Computed values

We ran r2SCAN on r2SCAN+rVV10 geometries on a C atom (in C3H9O3Si; bonded to 3 H and O; one of 3 alike) of the adsorbed product of the step O-H* + SiPh(OMe)3 → O-Si(OMe)3* + C6H6 on OH-terminated α-cristobalite SiO₂(101) bearing 4.9 single Si–OH groups per square nanometer (adsorbate coverage of 0.61 per nm²) (remark: the product may have lower forms) and found that its Bader charge of C (ground state) is 0.56 e, its Bader charge of C (with the core hole, counting its charge) is -0.55 e, its adsorbate's gain of Bader electrons with the core hole (which overstates the charge transfer) is 0.05 and its range of the initial-state C 1s shifts over the like atoms (highest less lowest) is 0.20 eV.